Simulation summary

When the reaction Hf(NMe2)4 → C8H23HfN4* + H* (by C-H scission; Hf(NMe2)4 = tetrakis(dimethylamido)hafnium) at a full inhibitor layer of pentanenitrile (bound by BuCN → C5H8N* + ½ H2; 2.5 per nm²), less one molecule per cell, on bare (0001) face of ruthenium (1.57 nm² periodic slab, gas held at 10 Pa) is calculated with transition-state theory on r2SCAN+rVV10 (remark: not checked against measurements; a higher saddle may lie on the way; an unconfirmed saddle; assumes that the H is carried off; no path to this product was searched; with estimated vibrations), the log10 of the site-normalized net reaction rate in s⁻¹ at 150 °C, with competing channels neglected is 4.1, the log10 of the site-normalized net reaction rate in s⁻¹ at 250 °C, with competing channels neglected is 4.1 and the log10 of the site-normalized net reaction rate in s⁻¹ at 350 °C, with competing channels neglected is 4.0.
We ran HSE06-D3(BJ)//r2SCAN+rVV10 on the reaction O-H* + Si(NCO)4 → O-Si(NCO)3* + HNCO on methylated a-SiO$_{2}$ representing SiOCH, with surface densities of 2.8 nm⁻² for Si-CH$_{3}$ and 1.4 nm⁻² for OH (surface cell area 1.45 nm²) (remark: r2SCAN+rVV10 missed its lab check on barriers; one patch of a glass that a learned potential made; the slab may have a lower form) and found that its surface reaction barrier starting from the adsorbed state is 1.42 eV and its transition-state energy relative to the separated reactants is 0.47 eV.
When the reaction [C6H5N]H* + MoO2(acac)2 → [C6H5N]MoO(OH)(acac)2* (MoO2(acac)2 = bis(acetylacetonato)dioxomolybdenum) at a full inhibitor layer of aniline (bound by aniline → C6H6N* + ½ H2; 4.5 per nm²) on bare (100) face of TiN (1.78 nm² periodic slab, gas held at 10 Pa) is calculated with transition-state theory on r2SCAN+rVV10 (remark: not checked against measurements; from a constrained structure, not a true saddle; its electronic state is in doubt; with estimated vibrations), the log10 of the frequency factor for reaction of the adsorbed molecule in s⁻¹ at 250 °C is 9.0 and the log10(k/s⁻¹) from the adsorbed state at 250 °C is -34.6.
We ran r2SCAN+rVV10 on the reaction [C4H9S]* + Ru(EtCp)2 → EtCp* + [C4H9S]Ru(EtCp) (Ru(EtCp)2 = bis(ethylcyclopentadienyl)ruthenium) at a full inhibitor layer of butanethiol (bound by BuSH → C4H9S* + ½ H2; 6.1 per nm²) on bare (110) face of tungsten (surface cell area 1.48 nm²) (remark: not checked against measurements; an inhibitor lifts off the surface, over an unknown barrier; from a constrained structure, not a true saddle; its electronic state is in doubt) and found that its transition-state energy relative to the separated reactants is 7.74 eV and its surface reaction barrier starting from the adsorbed state is 8.19 eV.